With vdW-DF-cx, we obtain for Mg3B5C (Amm2) (-2.4% biaxial strain in the (010) plane) a DOS within ~0.2 eV of E_F of 0.144 states/eV per atom.